DFT results

| crystal | system | functional | remark | intrinsic coercive field from max. dE/dP along the path, forward switching [MV/cm] | intrinsic E_c from the steepest slope of the path (backward) [MV/cm] |
|---|---|---|---|---|---|
| Pca2₁ HfO2 with 6.25% Lu on cation sites, compensated by vacancies on 1.56% of O sites | uniform switching with polar-spacer interchange, (111) film, ε_biax = -2%, one quasirandom Hf30Lu2O63 cell | PBEsol | the same calculation in r2SCAN+rVV10 missed its lab check; real films switch at far lower fields | 12.4 | 10.6 |
| polar orthorhombic (Pca21) HfO2 with Y on 6.25% of the cation sites and V on 6.25% of the cation sites | stress-free, one quasi-random Hf28Y2V2O64 cell, uniform polarization reversal through the tetragonal structure | r2SCAN+rVV10 | this method missed its lab check; the tetragonal structure is distorted; real films switch at far lower fields | 9.7 | 12.0 |
| Pca2₁ HfO2 with 6.25% Nd on cation sites, compensated by vacancies on 1.56% of O sites | uniform switching with polar-spacer interchange, (001) film, ε_biax = 0%, one quasirandom Hf30Nd2O63 cell | LDA | the same calculation in r2SCAN+rVV10 missed its lab check; real films switch at far lower fields | 18.1 | 9.8 |
| wurtzite AlN with Mg on 18.8% of the cation sites and compensating vacancies on 6.25% of the N sites | zero external stress, single Al39Mg9N45 SQS cell, concerted ferroelectric switching via layered hexagonal geometry | LDA | the same calculation in r2SCAN+rVV10 missed its lab check; real films switch at far lower fields | 14.9 | 14.7 |
| Pca2₁ Hf0.75Zr0.25O2 with 6.25% Sc on cation sites, compensated by vacancies on 1.56% of O sites | zero pressure, single Hf23Zr7Sc2O63 SQS realization, uniform (no nucleation or domain walls) switching via Pbcm with through-plane O displacement past the cations | r2SCAN+rVV10 | this method missed its lab check; real films switch at far lower fields | 17.8 | 17.3 |
| (Be, Si)-codoped w-AlN with Be on 25% and Si on 25% of cation sites | zero external stress, single Al24Be12Si12N48 SQS cell, concerted ferroelectric switching via layered hexagonal geometry | r2SCAN | the same calculation in r2SCAN+rVV10 missed its lab check; real films switch at far lower fields | 41.7 | 41.4 |
| Pca2₁ HfO2 with 6.25% Sc on cation sites, compensated by vacancies on 1.56% of O sites | (111)-oriented film at +3% epitaxial strain, biaxial, one Hf30Sc2O63 special quasirandom structure, uniform switching through the Pbcm phase, oxygen ions passing through the cation planes | r2SCAN | the same calculation in r2SCAN+rVV10 missed its lab check; real films switch at far lower fields | 19.6 | 19.6 |
| (Mg, Ti)-codoped w-GaN with Mg on 16.7% and Ti on 16.7% of cation sites | (0001) epitaxial film, biaxial strain of 0%, alloy modelled by one Ga32Mg8Ti8N48 SQS, spatially uniform P reversal passing through hexagonal BN-like layers | r2SCAN+rVV10 | this method missed its lab check; real films switch at far lower fields | 28.5 | 28.6 |